Calculated properties

| Crystal | Space group | Case | Theory | Remark | Result | measured |
|---|---|---|---|---|---|---|
| monoclinic Zr₅Zn₃₉ | C2/m | - | r²SCAN | - | volume 15 Å³ per atom | - |
| monoclinic CoCr₂Se₄ | C2/m | - | r2SCAN+rVV10 | - | modulus of rigidity (G) 44 GPa; tensile modulus 110 GPa | - |
| cubic Hg₃OCl₄ | P2₁3 | - | HSE | - | calculated band gap 2.7 eV | - |
| Zn2TeSe | R3m | bands: hse06, direction: fastest, kelvin: 300, field: 100, length: 50 | ensemble Monte Carlo (on r2SCAN's valleys corrected by HSE06) | - | mean electron velocity over the first 50 nm of travel (E = 100 kV/cm) 3.27 10⁷ cm/s; Monte Carlo electron mobility along the field 960 cm²/(V s) | - |
| tetragonal Mg₄Ag₅Cd | P4/mmm | - | RPBE | - | H adsorption energy (RPBE) 0.239 eV; RPBE adsorption energy of CO -0.10 eV; ΔE(*H) − ΔE(*CO) (GGA-RPBE) 0.34 eV | - |
| CuSbP2Te6 | R-3 | - | DD-r2SCANH with spin-orbit coupling | - | excess of the smallest direct bandgap over the fundamental bandgap at the DD-r2SCANH level 0.25 eV | - |
| TiRh4In3 | I4/mmm | - | r²SCAN | - | calculated density 10.44 g/cc; formation energy with respect to competing phases 1 meV per atom; cohesive energy of the solid 4.85 eV/atom; DOS at the Fermi level 0.47 per eV per atom | - |
| tetragonal Sr₂InTaO₆ | I4/m | - | r2SCAN (on a learned potential's structures, which DFT didn't relax again where its forces were small, with any size correction from that potential's own relaxations) | here with no correction for the supercell's size | 3D O vacancy migration barrier 0.98 eV | - |
| monoclinic Pb₂CdRuO₆ | C2/m | - | r²SCAN | - | formation energy from the elements -1.2 eV/atom | - |
| tetragonal PbGe₂O₆ | P4₂/mnm | - | r²SCAN | - | magnetization M 0.0 μB per atom | - |
| TlBa16Cu15O24 | Cm | - | r2SCANh | - | calculated band gap 2.7 eV | - |
| Ba3Ge5 | Cmcm | (111) surface | RPBE | - | N adsorption energy (RPBE) 0.22 eV | - |
| trigonal InSiS₃ | P-31m | neutral sulfur vacancy | r2SCAN+rVV10 | - | ΔM_tot per vacancy 0.00 μB | - |
| orthorhombic CuCrO₄(1 1 0) surface | Cmcm | - | GGA-PBEsol | - | work function Φ 7.7 eV | - |
| BaSi2 | P4332 | - | r²SCAN | - | calculated band gap 0.2 eV | BaSi2 (phase not stated): band gap 1.3 eV (approximate value) |
| La4S2Br3 | P-3m1 | - | r2SCAN+rVV10 | - | calculated density 5.51 g/cc; formation energy with respect to competing phases 18 meV per atom; cohesive energy of the solid 5.21 eV/atom; DOS at the Fermi level 0.52 per eV per atom | - |
| orthorhombic AgPS | Pnma | - | a fit to the RPA's screening (on r2SCAN's bands) | - | range-separation parameter μ 1.27 Å⁻¹ | - |
| HfWRe | I4mm | - | r²SCAN | - | calculated band gap 0.0 eV | - |
| orthorhombic Hf₃Cu₂Ge₃ | Cmcm | - | r²SCAN | - | formation energy from the elements -0.6 eV/atom | - |
| trigonal PbGeTeO₆ | P312 | - | HSE | - | calculated Eg^dir 3.83 eV | - |
| monoclinic Ba₂Sb₂O₅(1 0 0) surface | P2₁/m | - | r²SCAN | - | IP 5.2 eV | - |
| RuB4 | Pnnm | - | r2SCAN+rVV10 | - | magnetization M 0.0 μB per atom | - |
| MgZr(BO3)2 | R-3 | - | HSE | - | calculated Eg^dir 6.20 eV | - |
| Ti8O13 | R-3 | - | r2SCAN+rVV10 | - | calculated band gap 0.2 eV | - |